Simulation summary

We ran r²SCAN on the (100) face of MgNb<sub>2</sub>Si<sub>2</sub> (P4/mbm, no. 127) and found that its E<sub>vac</sub> − E<sub>F</sub> is 3.93 eV.
We ran r²SCAN on Mg<sub>5</sub>Al<sub>6</sub>O<sub>14</sub> (R3, no. 146) and found that its average volume per atom is 9.2 A^3/atom.
When V4WB2P2 (Cmce) is calculated with PBEsol, the magnetization M is 0.00 μB per atom.
We ran r²SCAN+rVV10 on MoO<sub>2</sub>F (P3<sub>1</sub>21, no. 152) and found that its modulus of elasticity in shear is 80 GPa and its elastic modulus (E) is 209 GPa.
We ran r²SCAN, for one domain at 0 K on Zn<sub>2</sub>SiO<sub>4</sub> (Pc, no. 7) and found that its magnitude of d<sub>33</sub> along [001] is 7.0 pC/N.
We ran r²SCAN on Zr<sub>4</sub>BeB<sub>7</sub> (P-6m2, no. 187) (spin-orbit: if heavy) and found that its line resistivity at 8 nm linewidth and 300 K (square cross-section, r2SCAN with any spin-orbit coupling correction) is 24.1 micro-ohm cm.
When orthorhombic ZnSnN2 (Pna21) (temperature: 300) is calculated with Boltzmann equation in r²SCAN+rVV10, the direction-averaged lattice thermal conductivity κ<sub>L</sub> at 300 K from dispersion-corrected r2SCAN is 48.1 W m⁻¹ K⁻¹, the lattice thermal conductivity along the least conductive direction at 300 K (BTE, r2SCAN) is 47.23 W m⁻¹ K⁻¹, the ratio of maximum to minimum directional lattice thermal conductivity at 300 K from the Boltzmann transport equation with the r2SCAN functional is 1.05, the mean phonon Γ/ω at 300 K (r2SCAN BTE) is 0.38 % and the proportion of κ<sub>L</sub> due to wave-like phonon tunnelling at 300 K (Boltzmann equation, r2SCAN) is 0.40 %.
When Ba<sub>2</sub>GeO<sub>3</sub>(TeO<sub>3</sub>) (P2<sub>1</sub>2<sub>1</sub>2<sub>1</sub>, no. 19) is calculated with HSE06, the computed E<sub>g</sub> (direct) is 3.96 eV, the bandgap calculated with spin–orbit coupling (SOC) is 3.96 eV, the ρ is 5.21 g/cm^3 and the ΔE vs. competing phases is 16 meV atom⁻¹.
We ran HSE06, on the structure from r²SCAN+U, of the electrons alone, at long wavelengths on Fe<sub>4</sub>B<sub>6</sub>O<sub>13</sub> (I-42m, no. 121) and found that its index of refraction is 1.792 and its birefringence is 0.003.
When ScAlCO (P3m1, no. 156) is calculated with r²SCAN+rVV10, the heat of formation is -1.95 eV/atom.
When the (110) face of YWN<sub>3</sub> (C2/c, no. 15) is calculated with r²SCAN, the γ<sub>surf</sub> is 1.10 J m-2.
When Zr<sub>4</sub>In<sub>2</sub>N (I4<sub>1</sub>/amd, no. 141) is calculated with phonons alone in r²SCAN, at 300 K, the r2SCAN electron mean free path at 300 K, including any spin-orbit correction is 3.4 nm and the phonon-limited electrical resistivity at 300 K (r2SCAN, including any spin-orbit correction) is 122.74 micro-ohm cm.